Formula; Symmetry; System; Method; Remark; Activation energy for Ti-vacancy-mediated diffusion at equilibrium under Ru-rich conditions, referenced to the most stable site [eV]; Equilibrium activation energy Q for diffusion via Ti vacancies in the Ti-rich limit, measured from its lowest-energy site [eV]
Ru-Ti compound RuTi; Pm-3m; gold impurity atoms dissolved, chemical potentials bounded by the elemental phases or spontaneous vacancy formation, competing compounds not considered; PBEsol on r²SCAN geometries; "the same calculation in r2SCAN missed its lab check; may not be converged with the cell's size; this route is in doubt"; 5.22; 8.97